DFT results

[HISS] AlGeS2 (space group R-3m, No. 166), with the lattice vectors of AlSnS2: Fermi velocity averaged over the Fermi surface = 7.804 10⁵ m/s
[DFT-PBEsol] CsRbGeBr4 (space group I4mm, No. 107): average volume per atom = 36.5 Å^3/atom
[DFT-r2SCAN] Li2YInSeS3 (space group Pm, No. 6): minimum optical phonon frequency ω_min at the Γ point (imaginary modes negative) = 67.24 cm^-1, mean high-frequency relative permittivity = 6.082, n∞ (orientational average) = 2.466
[PET-OMAD-S+D3(BJ) (machine-learned potential)] In3P2As (space group C222, No. 21): average volume per atom = 25.5 Å^3/atom
[DFT-r2SCAN] SiC3N4 (space group Pm, No. 6): reciprocal of the direction-averaged inverse hole effective mass = 0.688 mₑ, maximum zone-centre phonon frequency ω_max of the modelled cell = 1258 cm^-1, ΔH_mix relative to CN (Pnnm) and SiN (Pnnm) = 234.0 meV/atom
[MS2] L12 Cu3Al: formation energy = -0.20 eV atom⁻¹; vs lab value: Cu3Al (phase not stated): formation enthalpy = -16.8 kcal/mol (298 K)
[DFT-HSE06] Cd3Se2Te (space group P3m1, No. 156), under biaxial strain of +3% in the (0001) plane: average volume per atom = 32.1 Å^3/atom
[AM05] intermetallic NbPt (space group P4/mmm, No. 123): average volume per atom = 15.9 Å^3/atom
[DFT-r2SCAN] LiBr2 (space group P-1): minimum optical phonon frequency ω_min at the Γ point (imaginary modes negative) = 33.36 cm^-1, mean high-frequency relative permittivity = 3.602, n∞ (orientational average) = 1.898
[r2SCAN+D4] AuS2Br (space group C222_1, No. 20) (remark: doubtful): reciprocal of the direction-averaged inverse hole effective mass = 1.049 mₑ
[PET-OMat-S (machine-learned potential)] intermetallic CoPtMn (space group Imm2, No. 44): shear modulus (VRH average) = 140.5 GPa, Young's modulus (Voigt–Reuss–Hill average) = 365.5 GPa, νH = 0.301, speed of sound (longitudinal, polycrystalline) = 5.876 km s⁻¹, polycrystalline transverse sound velocity = 3.135 km s⁻¹, θD from elastic constants = 455.9 K
[PET-OMAD-S (machine-learned potential)] In2BiSbSe4 (space group P2/m, No. 10): B0 = 45 GPa